Formula, Symmetry, Theory, Remark, Net moment [μB/atom]
monoclinic RhCo₂Li, #6, r2SCAN, the magnetic order is undecided, 1.0
trigonal GaFeNiZnO₅, #156, r2SCAN+U, -, 0.0
tetragonal RhSc₂, #123, r2SCAN, the magnetic order is undecided, 0.3
rhombohedral As (arsenic), #166, r2SCAN+rVV10, -, 0.0
monoclinic Ti₁₁S₂, #12, r2SCAN, -, 0.0
cubic GaCa₆GeN₂, #225, PBEsol, -, 0.0
Cu2PtZrO5, C2, r2SCAN, -, 0.0
orthorhombic WTiN₃, #44, r2SCAN, -, 0.0
monoclinic CrTaTi, #15, r2SCAN, -, 0.0
triclinic La₂SiN₂S₂, #2, r2SCAN+rVV10, -, 0.0
monoclinic AlYB₂O₆, #15, r2SCAN, -, 0.0
monoclinic Mn₄Cu₃Li₅O₁₂, #12, r2SCAN+U, -, 0.0